DFT results

transition state for diffusion of O into the N-terminated ε-TaN(10-11) surface, O areal density 1.2 nm⁻², path endpoints: lowest-energy sites on the surface and up to 2.15 Å below it
functional: rev-vdW-DF2
vertical position of O above the clean surface's outermost atoms: -0.82 angstrom
nearest-neighbor O–Ta distance: 1.95 angstrom
nearest-neighbor O–N distance: 2.31 angstrom
net Bader charge of O: -1.18 e

Mn3 cluster adsorbed on clean MgO(100), lowest-lying isomer found, unreacted with the support
functional: rev-vdW-DF2
remark: the same calculation in r2SCAN+rVV10 missed its lab check
binding energy per atom relative to isolated adatoms (positive = bound): 0.59 eV
detachment energy of one atom to an isolated adatom: 1.19 eV
cluster binding energy per atom with respect to atoms in vacuum (> 0 if bound): 1.45 eV

shorted MIM capacitor with a wurtzite Al0.67Sc0.33N(0001) dielectric and Mo(110) electrodes, 8 cation planes thick, ordered alloy with zigzag chains of the rarer cation, bcc Mo strained to fit the film, abrupt single-domain model, with W in place of the metal of the electrode's first plane at its top interface, polarized away from the top interface, at the interface that the polarization points toward
functional: r2SCAN+rVV10
remark: not checked against measurements
Sc(film)–Mo(electrode) contacts per unit interface area: 16.9 per nm²
minimum Sc(film)–Mo(electrode) interatomic distance d_min: 2.79 angstrom
mean contact distance d(Sc_film–Mo_electrode): 3.47 angstrom

GeS2 (amorphous), one Kr atom, at one supercell's bottleneck, with a closest Kr–S contact of 3.10 Å and its centre 2.32 Å from the nearest atom of the empty host
functional: r2SCAN on r2SCAN+rVV10 geometries
remark: not checked against measurements; a learned potential made the glass
E_TS − E_gas for permeation (TS: highest point of the easiest path through the glass, gas: free-gas reference state): 0.95 eV
overall diffusion barrier along the optimal minimum-energy path (MEP) through the glass, referenced to the lowest-energy site: 1.06 eV

Q³ α-cristobalite SiO2(101) surface (4.9 SiOH nm⁻²), band of the antisymmetric C-H stretch of CH3 bonded to Si (6 modes per cell) at the reacting site before the step O-SiMe3* + Si2Cl6 → O-Si(SiCl3)Cl2* + SiMe3Cl (earlier: SiMe3(NMe2) binds at O-H and loses NMe2 as HNMe2; SiCl3 = trichlorosilyl), simulation cell of 1.6 nm²
functional: r2SCAN+rVV10
remark: such values missed their lab check in r2SCAN+rVV10
position of the band's lowest-lying mode in the harmonic approximation: 3089 cm⁻¹
harmonic wave number of the uppermost mode in the band: 3098 cm⁻¹
ω_harm for an E-field along the surface normal: 3097 cm⁻¹
band position (harmonic, electric vector parallel to the surface): 3091 cm⁻¹

amorphous Ta2O5 with one added Ir atom, charge state q = -1, electron chemical potential at midgap, average over the cells' most stable sites
functional: HSE06 on r2SCAN geometries
remark: not checked against measurements; a learned potential made the glass
incorporation energy relative to an isolated Ir atom: -2.26 eV

ordered GeSe0.75S0.25 (P-1), Na_i, alloy with an ordered atomic arrangement
functional: r2SCAN+rVV10
Q_Bader(Na), q = +1: 0.82 e

ordered In0.75Al0.25As (P-43m), Be_In, alloy with an ordered atomic arrangement
functional: r2SCAN+rVV10 with HSE06 band edges
remark: this method missed its lab check
q_max (stable charge states): 0.00 e
q_min (lowest stable charge state): -1 e

fluorinated wurtzite ZnO(10-10) slab, 11.9 F per nm², O atom (bonded to C, and to Zn of the surface) of intact adsorbed HCOOH, adsorbed at a surface density of 0.75 × 10¹⁴ per cm²
functional: PBEsol ΔSCF on r2SCAN+rVV10 geometries
remark: not checked against measurements; the surface is metastable, as it has a lower form; at best metastable, as a reacted form is lower
O 1s XPS chemical shift referenced to the O atom bonded to C in the free HCOOH molecule: 0.13 eV

amorphous multicomponent oxide with In, Ga and Zn cations in a mole ratio of 3:1:1, 12 O atoms (those within 4 Å of the defect) at an O vacancy (charge 0; the missing O was bonded to 3 In and 1 Zn; nearest metals In at 1.8 Å, In at 2.1 Å, Zn at 2.4 Å, In at 2.4 Å and Ga at 2.9 Å)
functional: r²SCAN
remark: not checked against measurements; a learned potential made the glass
initial-state ⟨E_B(defect) − E_B(no defect)⟩ for the O 1s level of the same atoms: 0.31 eV

amorphous Ga-Zn mixed oxide with a molar Ga-to-Zn ratio of 1:5, Zn atom (with a share of the trapped electrons; neighbours O at 1.99, 2.01 and 2.09 Å; nearest metal Ga at 2.40 Å; 1.73 Å from the defect) at an O vacancy (charge 0; the missing O was bonded to 1 Ga and 3 Zn; nearest metals Ga at 1.4 Å, Zn at 1.7 Å, Zn at 2.0 Å, Zn at 2.3 Å and Zn at 3.4 Å)
functional: r²SCAN
remark: not checked against measurements; a learned potential made the glass; with the core hole its sign may differ
Zn 1s binding energy shift in the initial-state approximation, relative to the Zn mean in the pristine film: 0.74 eV
ΔE_B(Zn 1s, initial state) with respect to the same site in the defect-free cell: 0.86 eV

amorphous Ga-Zn mixed oxide with a molar Ga-to-Zn ratio of 2:1, Ga atom (with a share of the trapped electrons; neighbours O at 1.91, 1.92 and 1.94 Å; nearest metal Ga at 2.51 Å; 1.6 Å from the defect) at an O vacancy (charge 0; the missing O was bonded to 2 Ga and 1 Zn; nearest metals Ga at 1.5 Å, Ga at 1.6 Å, Zn at 3.3 Å, Ga at 3.3 Å and Ga at 3.5 Å)
functional: LAK ΔSCF on r2SCAN geometries
remark: not checked against measurements; a learned potential made the glass
Ga 2p core-level binding energy shift relative to the Ga average in the defect-free film: -0.32 eV